First-principles data

* GaN, layered hexagonal, buckling suppressed by constraint, In dopant on 16.7% of cation sites, pinned to the wurtzite polymorph's (0001) surface mesh, biaxial in-plane strain of +3%, cation disorder from a single Ga₄₀In₈N₄₈ SQS: HSE06 on r2SCAN+rVV10 geometries (remark: not checked against measurements) highest filled level relative to the wurtzite film's (aligned at the anions) 0.22 eV, lowest empty level relative to the wurtzite film's (aligned at the anions) 0.29 eV
* layered hexagonal (held flat) AlN with Zn on 16.7% of the cation sites and Zr on 16.7% of the cation sites, clamped to the wurtzite phase's (0001) plane at +1% biaxial strain, one quasi-random Al32Zn8Zr8N48 cell: HSE06 on r2SCAN+rVV10 geometries (remark: not checked against measurements) highest filled level relative to the wurtzite film's (aligned at the anions) 0.65 eV, lowest empty level relative to the wurtzite film's (aligned at the anions) -0.54 eV
* AlN with dual cation substitution by Mg (8.33%) and Zr (8.33%) in the layered-hexagonal (h-BN-type) phase, layers held planar, pinned to the wurtzite polymorph's (0001) surface mesh, biaxial in-plane strain of +1%, cation disorder from a single Al₄₀Mg₄Zr₄N₄₈ SQS: HSE06 on r2SCAN+rVV10 geometries (remark: not checked against measurements) highest filled level relative to the wurtzite film's (aligned at the anions) 1.06 eV, lowest empty level relative to the wurtzite film's (aligned at the anions) 0.12 eV
* AlN with dual cation substitution by Ca (16.7%) and Si (16.7%) in the layered-hexagonal (h-BN-type) phase, layers held planar, pinned to the wurtzite polymorph's (0001) surface mesh, biaxial in-plane strain of -2%, cation disorder from a single Al₃₂Ca₈Si₈N₄₈ SQS: HSE06 on r2SCAN+rVV10 geometries (remark: not checked against measurements) highest filled level relative to the wurtzite film's (aligned at the anions) -0.01 eV, lowest empty level relative to the wurtzite film's (aligned at the anions) -1.670 eV
* AlN with dual cation substitution by Mg (8.33%) and Si (8.33%) in the layered-hexagonal (h-BN-type) phase, layers held planar, pinned to the wurtzite polymorph's (0001) surface mesh, biaxial in-plane strain of 0%, cation disorder from a single Al₄₀Mg₄Si₄N₄₈ SQS: HSE06 on r2SCAN+rVV10 geometries (remark: not checked against measurements) highest filled level relative to the wurtzite film's (aligned at the anions) 1.18 eV, lowest empty level relative to the wurtzite film's (aligned at the anions) 0.79 eV